Calculated properties

BEEF-vdW on rev-vdW-DF2 geometries gives an ordered monolayer of the aminosilane C15H35NSi (O-H* + R-SiMe2(NMe2) → O-SiMe2R* + HNMe2, R = undecyl) on hydroxylated α-quartz SiO₂(0001) (9.7 geminal silanols/nm²) (grafting density 1.95 molecules/nm², 2 per simulation cell) (remark: this kind of calculation missed its lab check; such changes were mostly too negative) a vacuum level shift ΔE_vac on coating, excluding band bending of -0.88 eV.
DFT (r2SCAN) predicts that a Ga atom (bonded to 5 O at 1.83 to 2.23 Å) in a-InGaZnO₄ model prepared by cooling at 3 K/ps (quenched, defect-free, sample ID 7) (remark: such values missed their lab check; a learned potential made the glass) has a ⁷¹Ga QCC (C_Q) of -22.9 MHz and a quadrupolar asymmetry of 0.61.
ωB97M-V//r2SCAN+rVV10 predicts that (cyclopentadienyl)tris(dimethylamido)hafnium adsorbed on a full inhibitor layer of pivalic acid (bound by tBuCOOH + OH* → C5H9O2* + H2O; 3.3 per nm²) on amorphous HfO₂ with 6.7 OH per 100 Å² of surface (surface cell area 1.19 nm²) (remark: not checked against measurements; one patch of a glass that a learned potential made) has an energy of molecular adsorption, with negative values meaning bound of -0.77 eV.
r2SCAN + Landauer transport predicts that P solute at the (101̄3)[12̄10] STGB in hcp Ru (on Ru sites, solute coverage 4.5 atoms/nm²) (remark: this method missed its lab check on pure metals' clean boundaries; may not be converged) has an added area-specific resistance vs. the undoped boundary of 0.322 fΩ m², a RA of 0.641 fΩ m², an average electron reflection coefficient of 53.0 % and a Landauer conductance per unit area of 0.8265 ×10¹⁵ S/m².
hybrid DFT (HSE06) predicts that a Ni_C center in cubic diamond (C) has a d_NN(Ni–C) at q = -2 of 1.75 angstrom and a Ni dopant offset from the lattice site at q = -2 of 0.11 angstrom.